Calculated properties

Q: What does DFT-HSE06 give for the (112̄0) surface plane of trigonal Sn₂Zr₄CN [P3̄m1] (5.0 Å film) (remark: doubtful: it includes the strain energy of another functional's geometry)?
A: The surface energy is 1.79 J/m2.

Q: What does DFT-PBEsol give for AuAlTe2 [I-42d]?
A: The enthalpy of formation is -0.23 eV atom⁻¹.

Task: estimate the HSEsol+SOC result for CaRhZn2 [Cmcm].
Answer: volume 18.6 A^3/atom

Task: estimate the DFT-HSE06 result for a substitutional selenium impurity at the oxygen site (site 7 of 7) in triclinic CoEu₂S₂Te₂O₁₄ [P1̄] (1 in 28).
Answer: calculated HOMO-LUMO energy gap ΔE_HL 0.220 eV, total spin magnetic moment of the cell 26 μB and largest atomic spin magnetic moment 6.450 μB

Q: What does rev-vdW-DF2 give for rhombohedral TcAg₂I₆ [R3̄]?
A: The electronic DOS in a window of about ±0.2 eV centered on the Fermi energy is 1.008 states/eV per atom.

Task: estimate the DFT-PBEsol result for CsAgRuBrCl5 [P1].
Answer: density ρ 3.486 g/cm3, average distance from each atom to its closest neighbor 2.488 angstrom, lattice parameter along the a axis 6.496 angstrom, b-axis length 6.660 angstrom, unit-cell parameter c 7.578 angstrom and average distance from Cl to the nearest atom 2.318 angstrom

Q: What does DFT-PBEsol give for Ag substituting for Rh (next to 12 Rh) in Ru7Rh5 [P-6m2] (6.67% Ag)?
A: The lattice parameter along the a axis is 2.695 angstrom, the unit-cell parameter c is 25.71 angstrom, the average of the 12 shortest interatomic distances from the doping site is 2.719 angstrom and the relative change in volume per atom is 0.574 %.

Task: estimate the DFT-r2SCAN result for the (112̄0) surface plane of hexagonal PtCaAs [P6̄m2] (6.3 Å film).
Answer: WF 4.11 eV

Task: estimate the HISS result for the (110) surface plane of monoclinic CuKH₂ [C2/m] (4.2 Å film).
Answer: calculated E_g (direct) 3.266 eV

Task: estimate the DFT-PBEsol result for tetragonal Mo₃WNb [I4mm].
Answer: electronic DOS in a window of about ±0.2 eV centered on the Fermi energy 0.485 states/eV per atom

Task: estimate the DFT-HSE06 result for the (001) surface plane of tetragonal ordered Zr₀.₅Ti₀.₅N [I4₁/amd] (6.6 Å film).
Answer: WF 2.31 eV

Task: estimate the vdW-DF-cx result for monoclinic ordered ZnSn₀.₇₅Si₀.₂₅P₂ [C2].
Answer: calculated energy band gap 1.24 eV